{"compound": "wurtzite BeO", "space_group": "P6₃mc", "system": "+4.5% shear strain between [1-100] and [11-20]", "measured": "unstrained BeO (P63mc): static permittivity = 6.6 (microwave)", "method": "PBEsol", "static εr": 7}
{"compound": "TaNbN2", "space_group": "Pmm2", "method": "PBEsol", "remark": "doubtful: two programs disagree under PBEsol", "E_form [eV atom⁻¹]": -1.3}
{"compound": "monoclinic K4 O3 Pd2 S3", "space_group": "Cm", "method": "optPBE-vdW", "atomic volume [Å³/atom]": 20}
{"compound": "monoclinic ordered SnS₁.₅Te₀.₅", "space_group": "Pm", "method": "optB88-vdW", "average DOS within approximately ±0.2 eV of the Fermi level [states/eV per atom]": 0.091}
{"compound": "tetragonal Ba1 Bi1 F1 Zn1", "space_group": "P4/nmm", "method": "PET-MAD-S 1.6 (machine-learned potential)", "atomic volume [Å³/atom]": 25}
{"compound": "cubic Au", "space_group": "Im3̄m", "method": "rSCAN", "average DOS within approximately ±0.2 eV of the Fermi level [states/eV per atom]": 0.271, "⟨vF⟩ [10⁵ m/s]": 14.62}
{"compound": "tetragonal ordered Zn₀.₂Hg₀.₈Se", "space_group": "I4̄", "method": "HSE06", "remark": "doubtful: the gap is so narrow that the bands may be inverted", "electron effective mass m* [m_0]": 0.02}
{"compound": "monoclinic Cd1 Hg1 Se1 Te3 Zn2", "space_group": "Cm", "system": "+1% biaxial strain in the (001) plane", "method": "Stillinger-Weber (force field)", "strain-induced change in total energy [meV atom⁻¹]": 1.249, "average of the two in-plane principal stresses (tension taken as positive) [GPa]": 0.682}
{"compound": "K2MgGeCl6", "space_group": "R-3", "method": "PBEsol", "frequency of the lowest Γ-point optical mode (negative values denote imaginary frequencies) [cm-1]": -25.34, "average high-frequency dielectric constant": 3.441, "n_avg (long-wavelength limit, mean over directions)": 1.855, "refractive index difference ne − no": -0.022}
{"compound": "monoclinic Br5 Cr1 Li2 O1", "space_group": "Cm", "method": "TM", "highest spin magnetic moment among all atomic sites [μ_B]": 1.026}
{"compound": "ilmenite-type ZnSnO₃", "system": "+3.6% uniaxial strain along [0001]", "method": "optB88-vdW", "strain-induced change in total energy [meV atom⁻¹]": 7.430, "longitudinal stress in uniaxial tension (+) or compression (−) [GPa]": 5.815}
{"compound": "infinite-layer LaNiO₂", "system": "-1% biaxial strain in the (100) plane", "method": "PBEsol+DMFT", "largest persistent d-electron local moment in the paramagnet [μ_B]": 0.755, "largest instantaneous d-shell magnetic moment [μ_B]": 1.081}